DFT results

formula, space group, theory, remark, energy of mixing from Ag2In and Cu2In in the C2/c structure [meV/atom]
CuAgIn intermetallic, #9, HSE06, doubtful: the cell and its end members may not have kept one structure, 18.80